Calculated properties

La₂Co₃Ni (R3̄m, No. 166)
functional: PBEsol
longitudinal speed of sound in a polycrystal: 3.914 km/s
transverse speed of sound in a polycrystal: 1.552 km/s
elastic Debye temperature: 210.5 K

InAl₃P₂SbAs (Amm2, No. 38)
functional: PBEsol
longitudinal speed of sound in a polycrystal: 5.355 km/s
transverse speed of sound in a polycrystal: 2.938 km/s
elastic Debye temperature: 337.0 K

Cu₂Al₂TeSeS₂ (P1, No. 1)
functional: PBEsol
longitudinal speed of sound in a polycrystal: 5.102 km/s
transverse speed of sound in a polycrystal: 2.629 km/s
elastic Debye temperature: 318.8 K

CoCu3 (R-3m)
functional: PBEsol
longitudinal speed of sound in a polycrystal: 5.428 km/s
transverse speed of sound in a polycrystal: 2.747 km/s
elastic Debye temperature: 411.3 K

Ir₂CoCuAl₄ (C222, No. 21)
functional: PBEsol
longitudinal speed of sound in a polycrystal: 5.622 km/s
transverse speed of sound in a polycrystal: 2.990 km/s
elastic Debye temperature: 422.1 K

Ta3Nb2W (Cmmm)
functional: PBEsol
longitudinal speed of sound in a polycrystal: 4.480 km/s
transverse speed of sound in a polycrystal: 2.028 km/s
elastic Debye temperature: 263.7 K

Ga2AlAsSe2S (Cm)
functional: PBEsol
longitudinal speed of sound in a polycrystal: 4.070 km/s
transverse speed of sound in a polycrystal: 2.391 km/s
elastic Debye temperature: 275.2 K

Ga4SiGeSe2 (I-4)
functional: HSE06
longitudinal speed of sound in a polycrystal: 4.811 km/s
transverse speed of sound in a polycrystal: 2.780 km/s
elastic Debye temperature: 320.0 K

Ca2MgZnGa4Al2 (C222)
functional: HSE06
longitudinal speed of sound in a polycrystal: 5.489 km/s
transverse speed of sound in a polycrystal: 3.417 km/s
elastic Debye temperature: 410.6 K

Na₂CdPb (F4̄3m, No. 216)
functional: PET-OMAD-S (machine-learned potential)
longitudinal speed of sound in a polycrystal: 2.552 km/s
transverse speed of sound in a polycrystal: 1.315 km/s
elastic Debye temperature: 150.4 K

Hf2ZrTiSi2 (Fmm2)
functional: PBEsol
longitudinal speed of sound in a polycrystal: 5.634 km/s
transverse speed of sound in a polycrystal: 3.375 km/s
elastic Debye temperature: 427.0 K

Hf₂AuB₂ (Cmmm, No. 65)
functional: PBEsol
longitudinal speed of sound in a polycrystal: 4.654 km/s
transverse speed of sound in a polycrystal: 2.507 km/s
elastic Debye temperature: 350.4 K

Cs3RbNi2O4 (Amm2)
functional: PBEsol
longitudinal speed of sound in a polycrystal: 2.970 km/s
transverse speed of sound in a polycrystal: 1.513 km/s
elastic Debye temperature: 173.5 K

Co₃Cd₂B₂ (Cmmm, No. 65)
functional: PBEsol
longitudinal speed of sound in a polycrystal: 5.322 km/s
transverse speed of sound in a polycrystal: 2.799 km/s
elastic Debye temperature: 415.4 K

rock-salt SnP (Fm-3m)
functional: PBEsol
longitudinal speed of sound in a polycrystal: 4.860 km/s
transverse speed of sound in a polycrystal: 2.666 km/s
elastic Debye temperature: 321.0 K

Ti₆Ru₂Zn₃Cd (I4mm, No. 107)
functional: r2SCAN
longitudinal speed of sound in a polycrystal: 5.764 km/s
transverse speed of sound in a polycrystal: 3.098 km/s
elastic Debye temperature: 413.0 K